DFT results

At the DFT (r2SCAN) level, a layer stack of Al2O3 on the (001) surface of germanium (interface 1, the upper (001) face of Ge against Al2O3) (remark: one small model of the interface; the same calculation in HSE06 missed its lab check) shows a VBO, Ge relative to a-Al2O3, Ev(Ge) − Ev(a-Al2O3) of 1.65 eV and a conduction band offset, EC(a-Al2O3) − EC(Ge) of 2.46 eV. According to DFT (r2SCAN), a stack of SiO2 on the polar faces of GaN (interface 2, the N face, (000-1), of GaN against SiO2) (remark: one small model of the interface; the same calculation in HSE06 missed its lab check) has a valence band discontinuity, Ev(GaN) − Ev(amorphous SiO2) of 0.76 eV and a conduction band offset, EC(a-SiO2) − EC(GaN) of 3.24 eV. According to HISS, a stack of pseudomorphic GaP on Si(001) (interface 1) (remark: the same calculation in HSE06 missed its lab check) has a valence band offset (VBM of Si less that of GaP) of 0.79 eV. At the HISS level, a stack of Si4O5N2 on Si(001) (interface 2) (remark: one small model of the interface; the same calculation in HSE06 missed its lab check) shows a VBO, Si relative to a-Si4O5N2, Ev(Si) − Ev(a-Si4O5N2) of 2.55 eV and a conduction band offset, EC(a-Si4O5N2) − EC(Si) of 2.91 eV. According to TASK, a stack of Al2O3 on Ga-terminated GaSb(001) (interface 2, the lower cation-terminated (001) face of GaSb against Al2O3) (remark: one small model of the interface; the same calculation in HSE06 missed its lab check) has a valence band discontinuity, Ev(GaSb) − Ev(amorphous Al2O3) of 3.51 eV and a conduction band offset, EC(a-Al2O3) − EC(GaSb) of 1.96 eV. According to hybrid DFT (HSE06), a stack of pseudomorphic In0.5Al0.5As on In0.5Ga0.5As(001) (interface 1) (remark: the alloy is an ordered stand-in; this method missed its lab check) has a valence band offset (VBM of In0.5Ga0.5As less that of In0.5Al0.5As) of 0.22 eV. At the HSE06 on r²SCAN+rVV10 geometries level, a monolayer of ZrSe2 atop a polar In2S3 monolayer isostructural with α-In2Se3 (1×1 on 1×1 cells, the polar layer strained to fit, the polar layer's dipole away from ZrSe2, which lies on its sixfold side) (remark: not checked against measurements) shows a valence band offset (ZrSe2 VBM minus polar-layer VBM) of 1.429 eV, an E_VBM(ZrSe2) − E_vac(below the polar layer) of -4.516 eV, a CB offset of ZrSe2 measured from the polar layer's CB edge of 0.406 eV and a ZrSe2 CB edge vs. vacuum below the polar layer of -3.343 eV. At the HISS level, a stack of SiO2 on Si(111) (model 2) (interface 1) (remark: one small model of the interface; the same calculation in HSE06 missed its lab check) shows a VBO, Si relative to a-SiO2, Ev(Si) − Ev(a-SiO2) of 4.29 eV and a conduction band offset, EC(a-SiO2) − EC(Si) of 2.84 eV. According to TASK, a stack of HfO2/SiO2 on Si0.75Ge0.25(001) strained to Si (interface 2, the first interface of SiO2 with HfO2) (remark: one small model of the interface; the alloy is an ordered stand-in; the same calculation in HSE06 missed its lab check) has a ΔEV, EV(a-SiO2) − EV(a-HfO2) of -0.33 eV and a CB offset for electrons in a-SiO2 at the a-HfO2 barrier, EC(a-HfO2) − EC(a-SiO2) of -2.85 eV. At the DFT (r2SCAN) level, a stack of Al2O3 on GaN(0001) (interface 1, the Ga face, (0001), of GaN against Al2O3) (remark: one small model of the interface; the same calculation in HSE06 missed its lab check) shows a valence band discontinuity, Ev(GaN) − Ev(amorphous Al2O3) of 0.15 eV and a conduction band offset, EC(a-Al2O3) − EC(GaN) of 1.86 eV. According to HISS, a HfO2/SiO2/Si(001) stack (interface 3, the second interface of SiO2 with HfO2) (remark: one small model of the interface; the same calculation in HSE06 missed its lab check) has a ΔEV, EV(a-SiO2) − EV(a-HfO2) of -0.75 eV and a CB offset for electrons in a-SiO2 at the a-HfO2 barrier, EC(a-HfO2) − EC(a-SiO2) of -1.44 eV. At the TASK level, a stack of amorphous Al2O3 on bixbyite In2O3(001) (interface 1) (remark: one small model of the interface; the same calculation in HSE06 missed its lab check) shows a valence band offset (VBM of bixbyite In2O3 less that of amorphous Al2O3) of 0.13 eV and a conduction band offset (CBM of amorphous Al2O3 less that of bixbyite In2O3) of 3.32 eV. At the HISS level, a stack of amorphous HfO2 on amorphous SiO2 (model 2) (interface 1) (remark: one small model of the interface; the same calculation in HSE06 missed its lab check) shows a ΔEV, EV(a-HfO2) − EV(a-SiO2) of 1.03 eV and a CB offset for electrons in a-HfO2 at the a-SiO2 barrier, EC(a-SiO2) − EC(a-HfO2) of 1.16 eV. At the rev-vdW-DF2 level, monolayer MoS2 supported by a polar CuGaP2Se6 monolayer (2×2 on 1×1 cells, the polar layer strained to fit, the polar layer's dipole away from MoS2, which lies on its side without the Cu) (remark: not checked against measurements) shows a valence band offset (MoS2 VBM minus polar-layer VBM) of -0.214 eV, an E_VBM(MoS2) − E_vac(below the polar layer) of -5.735 eV, a CB offset of MoS2 measured from the polar layer's CB edge of 0.633 eV and a MoS2 CB edge vs. vacuum below the polar layer of -4.002 eV. At the rev-vdW-DF2 level, monolayer HfS2 supported by a polar CuInP2S6 monolayer (√3×√3 on 1×1 cells, rotated by 30°, the polar layer strained to fit, the polar layer's dipole towards HfS2, which lies on its side with the Cu) (remark: not checked against measurements) shows a valence band offset (HfS2 VBM minus polar-layer VBM) of -0.382 eV, an E_VBM(HfS2) − E_vac(below the polar layer) of -6.982 eV, a CB offset of HfS2 measured from the polar layer's CB edge of -0.652 eV and a HfS2 CB edge vs. vacuum below the polar layer of -5.798 eV. According to rev-vdW-DF2, a monolayer of HfSe2 atop a polar In2S3 monolayer isostructural with α-In2Se3 (1×1 on 1×1 cells, the polar layer strained to fit, the polar layer's dipole away from HfSe2, which lies on its sixfold side) (remark: not checked against measurements; rough, as the gap is nearly or fully closed) has a valence band offset (HfSe2 VBM minus polar-layer VBM) of 1.187 eV, an E_VBM(HfSe2) − E_vac(below the polar layer) of -4.323 eV, a CB offset of HfSe2 measured from the polar layer's CB edge of 0.400 eV and a HfSe2 CB edge vs. vacuum below the polar layer of -3.871 eV. At the DFT (r2SCAN) level, a ZrO2/SiO2/Si(001) stack (interface 1, the upper (001) face of Si against SiO2) (remark: one small model of the interface; the same calculation in HSE06 missed its lab check) shows a VBO, Si relative to a-SiO2, Ev(Si) − Ev(a-SiO2) of 3.37 eV and a conduction band offset, EC(a-SiO2) − EC(Si) of 2.23 eV. At the HISS level, a stack of Al2O3 on As-terminated GaAs(001) (interface 2, the lower As-terminated (001) face of GaAs against Al2O3) (remark: one small model of the interface; the same calculation in HSE06 missed its lab check) shows a valence band discontinuity, Ev(GaAs) − Ev(amorphous Al2O3) of 4.21 eV and a conduction band offset, EC(a-Al2O3) − EC(GaAs) of 0.67 eV. At the hybrid DFT (HSE06) level, a stack of amorphous SiO2 on β-Ga2O3(001) (interface 1) (remark: one small model of the interface; this method missed its lab check) shows a valence band offset (VBM of β-Ga2O3 less that of amorphous SiO2) of 0.16 eV and a conduction band offset (CBM of amorphous SiO2 less that of β-Ga2O3) of 3.12 eV. According to HISS, a stack of SiO2 on 3C-SiC(001) (interface 1) (remark: one small model of the interface; the same calculation in HSE06 missed its lab check) has a valence band offset (VBM of 3C-SiC less that of amorphous SiO2) of 2.45 eV and a conduction band offset (CBM of amorphous SiO2 less that of 3C-SiC) of 3.34 eV. At the r²SCAN+rVV10 level, a monolayer of MoS2 atop a polar Ga2S3 monolayer isostructural with α-In2Se3 (2×2 on √3×√3 cells, rotated by 30°, the polar layer strained to fit, the polar layer's dipole away from MoS2, which lies on its sixfold side) (remark: not checked against measurements) shows a valence band offset (MoS2 VBM minus polar-layer VBM) of 1.168 eV, an E_VBM(MoS2) − E_vac(below the polar layer) of -4.578 eV, a CB offset of MoS2 measured from the polar layer's CB edge of 0.806 eV and a MoS2 CB edge vs. vacuum below the polar layer of -2.822 eV. According to HISS, a Hf0.5Zr0.5O2/SiO2/Si(001) stack (interface 1, the upper (001) face of Si against SiO2) (remark: one small model of the interface; the same calculation in HSE06 missed its lab check) has a VBO, Si relative to a-SiO2, Ev(Si) − Ev(a-SiO2) of 4.45 eV and a conduction band offset, EC(a-SiO2) − EC(Si) of 2.68 eV. At the DFT (r2SCAN) level, a stack of GeO2 on Ge(111) (interface 2) (remark: one small model of the interface; the same calculation in HSE06 missed its lab check) shows a VBO, Ge relative to a-GeO2, Ev(Ge) − Ev(a-GeO2) of 2.84 eV and a conduction band offset, EC(a-GeO2) − EC(Ge) of 0.83 eV. At the hybrid DFT (HSE06) level, a stack of SiO2 on Si3N4 (model 2) (interface 1) (remark: one small model of the interface; this method missed its lab check) shows a ΔEV, EV(a-Si3N4) − EV(a-SiO2) of 2.75 eV and a CB offset for electrons in a-Si3N4 at the a-SiO2 barrier, EC(a-SiO2) − EC(a-Si3N4) of 0.28 eV.